Calculated properties

Calculations on Cs2CaH2F2 (I4/mmm) (at 4 GPa) with PBE0+SOC yield a V/N of 20.2 A^3/atom.